{"formula": "Ge (germanium)", "case": "pair made of substitutional As and substitutional Si, at the measured lattice, charge +1, atom: Ge with 3 Ge at 2.45 to 2.46 Å and 1 As at 2.50 Å, 2.5 Å from the defect", "xc": "r²SCAN", "Bader charge of Ge (ground state) [e]": 0.11, "change in the Bader charge of Ge (from the perfect crystal) [e]": 0.11}